Calculated properties

DFT (r2SCAN) run on 4H-carborundum in P63mc, #186, Cl substitutional on C neighboring a B substitutional on Si, 4H polytype, +2 charge state, Si site with 4 C neighbors at 1.88–1.89 Å and C site with 4 Si neighbors at 1.88–1.90 Å (remark: such values missed their lab check) finished: ΔEB(C 1s) relative to the perfect crystal (initial state, mean of 3 atoms 2.1 Å from the defect centre) = 0.86 eV, ΔEB(Si 2p) relative to the perfect crystal (initial state, mean of 3 atoms 2.9 Å from the defect centre) = 1.62 eV, ΔEB(Si 2p) relative to the perfect crystal (initial state, mean of 5 atoms 3.1 Å from the defect centre) = 0.71 eV, ΔEB(C 1s) relative to the perfect crystal (initial state, mean of 4 atoms 3.3 Å from the defect centre) = 1.02 eV, ΔEB(Si 2p) relative to the perfect crystal (initial state, mean of 3 atoms 3.7 Å from the defect centre) = 0.55 eV, initial-state C 1s core-level binding energy shift relative to the pristine crystal for an atom 4.2 Å from the defect center = 1.02 eV